| formula | symmetry | system | functional | remark | result |
|---|---|---|---|---|---|
| CuSnO2 | P4mm | - | PBE+D3 | - | density of states N(E) averaged over approximately E_F ± 0.2 eV 0.467 states/eV per atom; average Fermi velocity 3.187 10⁵ m/s |
| Si-II(001) surface | - | 8.6 Å thick layer | DFT-LDA | doubtful | density of states N(E) averaged over approximately E_F ± 0.2 eV 0.526 states/eV per atom |
| ordered Hf0.25Zr0.75O2 | P-42m | neutral zirconium vacancy (site 2 of 2), 24-atom supercell, elemental reference states | GGA-PBE | - | formation energy E_f 15.9 eV |
| HfWC | P3m1 | (11-20) surface, 7.7 Å film | GGA-PBEsol | - | work function φ 3.6 eV |